an extra Pb atom in amorphous Al2O3, charge +4, mean over cells' lowest sites
functional: r2SCAN meta-GGA
remark: this method missed its lab check; a learned potential made the glass
d_min(Pb–X), X = any neighbouring atom: 2.08 angstrom

Si (space group No. 227), Pb_Si at a Lomer edge dislocation, Burgers vector 1/2⟨110⟩, line along ⟨110⟩, glide plane (001), core structure: 5/7 ring, one defect per 15.4 Å of line
functional: r2SCAN meta-GGA
remark: the crystal between the cell's cores is strongly sheared
shortest interatomic distance from Pb in the bulk crystal (charge state 0): 2.58 angstrom
Löwdin atomic charge on Pb in the bulk (q = 0): 0.08 e
relaxation volume in the bulk, charge state 0: 14.3 Å3

extra Pb atom in porous organosilicate glass (SiCOH) with two methyl groups to three Si, charge +2, mean over cells' lowest sites
functional: r2SCAN meta-GGA
remark: this method missed its lab check; the glass is a bond-switching model
d_min(Pb–X), X = any neighbouring atom: 2.46 angstrom